Computed values

According to RPBE//rev-vdW-DF2, the reaction MoOCl3* → MoCl3* + O* on Mo/N-terminated β-Mo2N(001) (remark: this method puts whole depositions too far uphill) has an energy change of the surface reaction, each species adsorbed on its own of 1.03 eV. According to rev-vdW-DF2, the reaction Zn(iPr-amd)* → Zn* + iPr-amd* on Cu(111) (iPr-amd: N,N'-diisopropylacetamidinate) (remark: this method puts whole depositions too far uphill) has an energy change of the surface reaction, each species adsorbed on its own of 0.37 eV. According to r²SCAN+rVV10//rev-vdW-DF2, splitting of Mo(PF$_{3}$)$_{4}$* into co-products Mo(PF$_{3}$)$_{3}$* and PF$_{3}$* on the (110) face of molybdenum (remark: this method puts whole depositions too far uphill) has an energy change of the surface reaction, each species adsorbed on its own of -0.75 eV. At the rev-vdW-DF2 level, CH$_{3}$N(CH)CHCN(CH$_{2}$)CH$_{3}$* + O* -> CH$_{3}$N(C)CHCN(CH$_{2}$)CH$_{3}$* + OH* on Co (0001) (remark: not checked against measurements) shows an energy change of the surface reaction, each species adsorbed on its own of 0.02 eV. At the RPBE//rev-vdW-DF2 level, CCC(C)O* → CCCC* + O* on Ru(10$\bar{1}$1) (remark: not checked against measurements) shows an energy change of the surface reaction, each species adsorbed on its own of -0.15 eV. According to rev-vdW-DF2, the reaction SiBr4* → SiBr3* + Br* on Si-terminated ZrSi2(021) (axes c < a < b) (remark: not checked against measurements) has an energy change of the surface reaction, each species adsorbed on its own of -1.89 eV. According to HSE06-D3(BJ)//r²SCAN+rVV10, the reaction [C4H7O2]* + MoO2Cl2 → Cl* + [C4H7O2]MoO2Cl at a full inhibitor layer of butanoic acid (bound by nPrCOOH + OH* → C4H7O2* + H2O; 3.4 per nm²), less one molecule per cell, on amorphous SiO$_{2}$ with 4.1×10¹⁴ OH/cm² (1.45 nm² cell) (remark: not checked against measurements; one patch of a glass that a learned potential made; the separated products may be too high; the slab has a lower form) has an energy of the separated products relative to the separated reactants of 0.75 eV. At the HSE06-D3(BJ)//r²SCAN+rVV10 level, the ligand transfer F* + Hhfac → hfac* + HF, which hands hfac to a top Y atom (originally bonded to 8 F) on YF$_{3}$(010) slab (1.66 nm² cell) (remark: not checked against measurements; the product has a lower form) shows a net reaction energy including product desorption, relative to the separated reactants of 0.16 eV and a desorption energy of the volatile product of 0.70 eV. At the optB88-vdW//rev-vdW-DF2 level, the elementary step SiHOCH$_{3}$(ad) → CH$_{3}$O(ad) + SiH(ad) on HfSi(210) terminated by Si atoms (axis order b < c < a) (remark: not checked against measurements) shows an energy change of the surface reaction, each species adsorbed on its own of 0.09 eV. According to RPBE//rev-vdW-DF2, the surface reaction ZnCl(ads) + H(ads) → Zn(ads) + HCl(ads) on Ir(111) (remark: this method puts whole depositions too far uphill) has an energy change of the surface reaction, each species adsorbed on its own of 1.66 eV. At the rev-vdW-DF2 level, CH$_{3}$C(CH$_{2}$)N* → CH$_{2}$C(CH$_{2}$)N* + H* on the Si-terminated TaSi$_{2}$(10$\bar{1}$2) surface (remark: not checked against measurements; the surface itself rearranges) shows an energy change of the surface reaction, each species adsorbed on its own of 0.41 eV. At the RPBE//rev-vdW-DF2 level, the elementary step HCl_ad → Cl_ad + H_ad on the Rh(111) surface in the presence of 7.9 coadsorbed CO per nm² (1.01 nm² cell) (remark: not checked against measurements) shows an energy change of the surface reaction, each species adsorbed on its own of -0.72 eV.